At the r2SCAN meta-GGA level, a neutral copper vacancy (V_Cu) in AgCu2PS4 in #31 (Cu-rich growth conditions) shows a formation energy of 0.42 eV.
At the r2SCAN meta-GGA level, La15InSi24O72 in P1 shows a formation energy of -3.29 eV/atom.
At the r2SCAN+rVV10 level, Sb4As2Se3 in #164 shows a formation energy of -0.14 eV/atom.
At the r2SCAN+rVV10 level, K2CdSnO4 in #13 shows a calculated least direct gap of 2.49 eV.
According to r2SCAN+D4, Bi7ZrGe8Te20 in P3m1 has a density of 6.92 g/cm³, an energy above competing phases of 71 meV/atom and a states at Fermi level of 0.26 per eV per atom.
At the r2SCAN+rVV10 level, the (111) surface of K3SbTe3 in #198 shows a surface energy of 0.32 J/m2.
At the an optimally tuned hybrid (PBE-based, with a spin-orbit correction) level, NbO(AsO4) in P4/n shows a calculated excess of the least direct gap over the band gap, by the optimally tuned hybrid of 0.22 eV.
At the r2SCAN meta-GGA level, Mg8NiAl15O32 in #166 (remark: the magnetic order is undecided) shows a largest atomic moment of 0.83 μB, a magnetisation of 0.02 T and a lead of parallel spins over the best other order of 0.0 meV per magnetic atom.
At the PBEsol, at the ground state's structure level, La4Ga2O9 in P21/c (site: La4) shows an estimated depth of Ce³⁺'s 5d level below the conduction band of -0.05 eV.
At the the study of adsorption in HSE06 (starting from r2SCAN+rVV10's structures) level, the (001) surface of Sr3AlSb3 in #64 shows an adsorption energy of S by HSE06 of -0.92 eV.
At the r2SCAN meta-GGA level, Ba4InTaO8 in #65 shows a density of 6.96 g/cm³, an energy above competing phases of -33 meV/atom and a cohesive energy of 5.88 eV/atom.
At the HSE06 hybrid DFT level, (NO2)2(S3O10) in Cc shows a calculated band gap of 4.03 eV.
According to revTPSS, WAl12 in Im-3 has a density of 3.96 g/cm³ and a states at Fermi level of 0.28 per eV per atom. As measured, WAl12 (Im-3) has a density of 3.88 g/cm³ (cubic).
According to r2SCAN meta-GGA, the (11-20) surface of Zr5Sn3C in #193 has a work function of 4.42 eV.
At the r2SCAN meta-GGA level, MgCN2 in R-3m shows a density of 2.46 g/cm³, an energy above competing phases of -317 meV/atom and a cohesive energy of 5.48 eV/atom.
According to r2SCAN meta-GGA, the (101) surface of NdCoGaH in P4/nmm has a work function of 3.87 eV.
According to the study of adsorption in BEEF-vdW (on RPBE's structures), the (111) surface of VZnAl2 in #123 has a spread of the adsorption energy of H over BEEF-vdW's ensemble of 0.06 eV, a spread of the adsorption energy of OH over BEEF-vdW's ensemble of 0.30 eV and a spread of the adsorption energy of H less that of OH over BEEF-vdW's ensemble of 0.26 eV.
At the r2SCAN meta-GGA level, the (110) surface of Mg2HfIr3 in Cmmm shows a work function of 4.02 eV.
At the r2SCAN meta-GGA level, the (001) surface of Ba3AlSb3 in #64 shows an ionization potential of 3.30 eV.
At the the study of doping limits (r2SCAN, against HSE06's band edges) level, Ba2BiSbO6 in #148 shows a n-type doping limit below the conduction-band bottom of 0.90 eV and a p-type doping limit above the valence-band top of 0.17 eV.
According to r2SCAN+rVV10, a neutral Zn vacancy in Th2AgZnSi2 in P-6m2 has a change of the net moment by a vacancy of 0.00 μB.
At the r2SCAN+rVV10 level, FeNiSi in #62 shows a largest atomic moment of 2.29 μB, a magnetisation of 0.00 T, a size of the spin polarisation at Fermi level of 0.00 % and a lead of parallel spins over the best other order of -14 meV per magnetic atom.
According to HSE06 hybrid DFT, BeZn15Ge16P32 in #82 has a calculated band gap of 1.90 eV.
According to r2SCAN meta-GGA, Al7RhRu8O32 in #2 has a bulk modulus of 239 GPa.